Q: What does optB88-vdW//rev-vdW-DF2 give for the reaction Ru(cod)(CO)3* → Ru(cod)(CO)2* + CO* on Ru(0001) precovered with 10.1 H per nm² (1.59 nm² cell, cod: 1,5-cyclooctadiene) (remark: the same calculation in rev-vdW-DF2 missed its lab check on clean surfaces' barriers; the search may have missed a lower arrangement of the layer)?
A: The energy of the transition state relative to the gas-phase reactant is -3.23 eV.